Relaxed structures from a DFT study of these cases:
- triangular 15-atom Co islands on the (0001) surface of Co (P63/mmc); unreconstructed, one layer high on the crystal's own sites, 6×6 cell, one bounded by A steps (square microfacets) and one by B steps (triangular microfacets)
- a triangular 15-atom Co island on the (0001) surface of Co (P63/mmc); unreconstructed, one layer high on the crystal's own sites, 6×6 cell

They can include metastable forms, forms that only their symmetry keeps from distorting, and reference structures, such as a clean host or a free molecule. Many lattices were held, and may come from another functional.

A slab (159 Co atoms, net moment 262.5 μB), relaxed in PBEsol with the first 72 atoms held:
159
Lattice="14.7234 0 0 7.3617 12.7508 0 0 0 19.9" pbc="T T F"
Co 2.454 1.417 5.479
Co 4.908 1.417 5.479
Co 7.362 1.417 5.479
Co 9.816 1.417 5.479
Co 12.27 1.417 5.479
Co 14.723 1.417 5.479
Co 3.681 3.542 5.479
Co 6.135 3.542 5.479
Co 8.589 3.542 5.479
Co 11.043 3.542 5.479
Co 13.496 3.542 5.479
Co 15.95 3.542 5.479
Co 4.908 5.667 5.479
Co 7.362 5.667 5.479
Co 9.816 5.667 5.479
Co 12.27 5.667 5.479
Co 14.723 5.667 5.479
Co 17.177 5.667 5.479
Co 6.135 7.792 5.479
Co 8.589 7.792 5.479
Co 11.043 7.792 5.479
Co 13.496 7.792 5.479
Co 15.95 7.792 5.479
Co 18.404 7.792 5.479
Co 7.362 9.917 5.479
Co 9.816 9.917 5.479
Co 12.27 9.917 5.479
Co 14.723 9.917 5.479
Co 17.177 9.917 5.479
Co 19.631 9.917 5.479
Co 8.589 12.042 5.479
Co 11.043 12.042 5.479
Co 13.496 12.042 5.479
Co 15.95 12.042 5.479
Co 18.404 12.042 5.479
Co 20.858 12.042 5.479
Co 1.227 0.708 7.46
Co 3.681 0.708 7.46
Co 6.135 0.708 7.46
Co 8.589 0.708 7.46
Co 11.043 0.708 7.46
Co 13.496 0.708 7.46
Co 2.454 2.834 7.46
Co 4.908 2.834 7.46
Co 7.362 2.834 7.46
Co 9.816 2.834 7.46
Co 12.27 2.834 7.46
Co 14.723 2.834 7.46
Co 3.681 4.959 7.46
Co 6.135 4.959 7.46
Co 8.589 4.959 7.46
Co 11.043 4.959 7.46
Co 13.496 4.959 7.46
Co 15.95 4.959 7.46
Co 4.908 7.084 7.46
Co 7.362 7.084 7.46
Co 9.816 7.084 7.46
Co 12.27 7.084 7.46
Co 14.723 7.084 7.46
Co 17.177 7.084 7.46
Co 6.135 9.209 7.46
Co 8.589 9.209 7.46
Co 11.043 9.209 7.46
Co 13.496 9.209 7.46
Co 15.95 9.209 7.46
Co 18.404 9.209 7.46
Co 7.362 11.334 7.46
Co 9.816 11.334 7.46
Co 12.27 11.334 7.46
Co 14.723 11.334 7.46
Co 17.177 11.334 7.46
Co 19.631 11.334 7.46
Co 9.812 1.435 9.449
Co 14.727 1.435 9.449
Co 6.148 7.78 9.449
Co 18.391 7.78 9.449
Co 19.631 9.909 9.426
Co 8.606 12.037 9.449
Co 15.933 12.037 9.449
Co 18.397 12.047 9.426
Co 20.865 12.047 9.426
Co 2.47 1.426 9.474
Co 4.908 1.434 9.495
Co 7.345 1.426 9.474
Co 12.27 1.434 9.451
Co 3.696 3.533 9.495
Co 6.12 3.533 9.495
Co 8.586 3.537 9.473
Co 11.042 3.536 9.481
Co 13.497 3.536 9.481
Co 15.953 3.537 9.473
Co 4.908 5.648 9.474
Co 7.356 5.667 9.473
Co 9.813 5.666 9.48
Co 12.27 5.666 9.482
Co 14.726 5.666 9.48
Co 17.183 5.667 9.473
Co 8.583 7.794 9.481
Co 11.042 7.792 9.482
Co 13.497 7.792 9.482
Co 15.956 7.794 9.481
Co 7.377 9.909 9.451
Co 9.811 9.921 9.481
Co 12.27 9.92 9.48
Co 14.728 9.921 9.481
Co 17.162 9.909 9.451
Co 11.039 12.047 9.473
Co 13.5 12.047 9.473
Co 1.217 0.703 11.376
Co 3.708 0.677 11.445
Co 6.108 0.677 11.445
Co 8.598 0.703 11.376
Co 11.046 0.707 11.403
Co 13.493 0.707 11.403
Co 2.44 2.872 11.445
Co 7.375 2.872 11.445
Co 3.641 4.951 11.445
Co 6.175 4.951 11.445
Co 8.599 4.965 11.396
Co 11.046 4.961 11.401
Co 13.493 4.961 11.401
Co 15.94 4.965 11.396
Co 4.908 7.095 11.376
Co 9.82 7.086 11.401
Co 12.27 7.084 11.399
Co 14.719 7.086 11.401
Co 6.135 9.212 11.403
Co 11.043 9.204 11.401
Co 13.496 9.204 11.401
Co 18.404 9.212 11.403
Co 7.359 11.332 11.403
Co 12.27 11.322 11.396
Co 17.18 11.332 11.403
Co 19.631 11.334 11.386
Co 4.908 2.834 11.492
Co 9.818 2.866 11.464
Co 12.27 2.868 11.47
Co 14.721 2.866 11.464
Co 7.391 7.069 11.464
Co 17.148 7.069 11.464
Co 8.618 9.192 11.47
Co 15.921 9.192 11.47
Co 9.843 11.316 11.464
Co 14.696 11.316 11.464
Co 2.419 1.397 13.209
Co 7.396 1.397 13.209
Co 4.908 5.707 13.209
Co 9.82 1.358 13.282
Co 12.27 1.382 13.296
Co 14.719 1.358 13.282
Co 6.086 7.825 13.282
Co 18.453 7.825 13.282
Co 7.332 9.935 13.296
Co 17.207 9.935 13.296
Co 19.631 9.934 13.31
Co 18.419 12.034 13.31
Co 20.843 12.034 13.31
Co 8.535 12.068 13.282
Co 16.004 12.068 13.282

A slab (159 Co atoms, net moment 261.7 μB), relaxed in PBEsol with the first 72 atoms held:
159
Lattice="14.7234 0 0 7.3617 12.7508 0 0 0 19.9" pbc="T T F"
Co 2.454 1.417 5.479
Co 4.908 1.417 5.479
Co 7.362 1.417 5.479
Co 9.816 1.417 5.479
Co 12.27 1.417 5.479
Co 14.723 1.417 5.479
Co 3.681 3.542 5.479
Co 6.135 3.542 5.479
Co 8.589 3.542 5.479
Co 11.043 3.542 5.479
Co 13.496 3.542 5.479
Co 15.95 3.542 5.479
Co 4.908 5.667 5.479
Co 7.362 5.667 5.479
Co 9.816 5.667 5.479
Co 12.27 5.667 5.479
Co 14.723 5.667 5.479
Co 17.177 5.667 5.479
Co 6.135 7.792 5.479
Co 8.589 7.792 5.479
Co 11.043 7.792 5.479
Co 13.496 7.792 5.479
Co 15.95 7.792 5.479
Co 18.404 7.792 5.479
Co 7.362 9.917 5.479
Co 9.816 9.917 5.479
Co 12.27 9.917 5.479
Co 14.723 9.917 5.479
Co 17.177 9.917 5.479
Co 19.631 9.917 5.479
Co 8.589 12.042 5.479
Co 11.043 12.042 5.479
Co 13.496 12.042 5.479
Co 15.95 12.042 5.479
Co 18.404 12.042 5.479
Co 20.858 12.042 5.479
Co 1.227 0.708 7.46
Co 3.681 0.708 7.46
Co 6.135 0.708 7.46
Co 8.589 0.708 7.46
Co 11.043 0.708 7.46
Co 13.496 0.708 7.46
Co 2.454 2.834 7.46
Co 4.908 2.834 7.46
Co 7.362 2.834 7.46
Co 9.816 2.834 7.46
Co 12.27 2.834 7.46
Co 14.723 2.834 7.46
Co 3.681 4.959 7.46
Co 6.135 4.959 7.46
Co 8.589 4.959 7.46
Co 11.043 4.959 7.46
Co 13.496 4.959 7.46
Co 15.95 4.959 7.46
Co 4.908 7.084 7.46
Co 7.362 7.084 7.46
Co 9.816 7.084 7.46
Co 12.27 7.084 7.46
Co 14.723 7.084 7.46
Co 17.177 7.084 7.46
Co 6.135 9.209 7.46
Co 8.589 9.209 7.46
Co 11.043 9.209 7.46
Co 13.496 9.209 7.46
Co 15.95 9.209 7.46
Co 18.404 9.209 7.46
Co 7.362 11.334 7.46
Co 9.816 11.334 7.46
Co 12.27 11.334 7.46
Co 14.723 11.334 7.46
Co 17.177 11.334 7.46
Co 19.631 11.334 7.46
Co 6.135 3.542 9.428
Co 8.589 3.542 9.428
Co 7.362 5.667 9.428
Co 2.459 1.42 9.475
Co 4.91 1.409 9.452
Co 7.362 1.411 9.453
Co 9.813 1.409 9.452
Co 12.264 1.42 9.475
Co 14.723 1.43 9.474
Co 3.675 3.548 9.452
Co 11.048 3.548 9.452
Co 13.504 3.548 9.476
Co 15.942 3.548 9.476
Co 4.903 5.67 9.453
Co 9.821 5.67 9.453
Co 12.279 5.673 9.471
Co 14.723 5.669 9.493
Co 17.167 5.673 9.471
Co 6.127 7.794 9.452
Co 8.597 7.794 9.452
Co 11.053 7.797 9.471
Co 13.499 7.793 9.488
Co 15.948 7.793 9.488
Co 18.394 7.797 9.471
Co 7.362 9.911 9.475
Co 9.825 9.921 9.476
Co 12.272 9.916 9.493
Co 14.723 9.915 9.488
Co 17.175 9.916 9.493
Co 19.622 9.921 9.476
Co 8.6 12.036 9.474
Co 11.044 12.033 9.476
Co 13.497 12.031 9.471
Co 15.95 12.031 9.471
Co 18.403 12.033 9.476
Co 20.847 12.036 9.474
Co 1.201 0.693 11.416
Co 3.69 0.665 11.444
Co 6.137 0.669 11.441
Co 8.587 0.669 11.441
Co 11.033 0.665 11.444
Co 13.522 0.693 11.416
Co 4.909 2.834 11.404
Co 7.362 2.832 11.413
Co 9.814 2.834 11.404
Co 14.723 2.825 11.43
Co 2.421 2.863 11.444
Co 12.302 2.863 11.444
Co 3.648 4.98 11.441
Co 6.134 4.959 11.413
Co 8.59 4.959 11.413
Co 11.076 4.98 11.441
Co 13.499 4.964 11.409
Co 15.948 4.964 11.409
Co 4.873 7.102 11.441
Co 7.362 7.082 11.404
Co 9.85 7.102 11.441
Co 12.271 7.085 11.413
Co 14.723 7.088 11.406
Co 17.176 7.085 11.413
Co 6.092 9.223 11.444
Co 8.631 9.223 11.444
Co 11.048 9.209 11.409
Co 13.5 9.207 11.406
Co 15.946 9.207 11.406
Co 18.398 9.209 11.409
Co 9.808 11.339 11.43
Co 12.273 11.329 11.409
Co 14.723 11.333 11.413
Co 17.174 11.329 11.409
Co 19.639 11.339 11.43
Co 7.362 11.364 11.416
Co 2.53 1.461 13.218
Co 12.193 1.461 13.218
Co 7.362 9.829 13.218
Co 4.927 1.475 13.29
Co 7.362 1.472 13.293
Co 9.797 1.475 13.29
Co 3.74 3.529 13.29
Co 10.983 3.529 13.29
Co 6.15 3.55 13.343
Co 8.574 3.55 13.343
Co 4.955 5.64 13.293
Co 7.362 5.65 13.343
Co 9.768 5.64 13.293
Co 6.176 7.747 13.29
Co 8.548 7.747 13.29
